{"compound": "B20 cobalt monogermanide", "method": "r²SCAN", "N_3d(E_F) of Co in states/(eV·Co atom)": 0.43, "N_4s(E_F) of Ge in states/(eV·Ge atom)": 0.013, "N_4p(E_F) of Ge in states/(eV·Ge atom)": 0.048}
{"compound": "rhombohedral NaBa3PdO6", "space_group": "No. 167", "method": "r²SCAN", "N_5d(E_F) of Ba in states/(eV·Ba atom)": 0.076, "N_4d(E_F) of Pd in states/(eV·Pd atom)": 1.60, "N_2p(E_F) of O in states/(eV·O atom)": 0.74}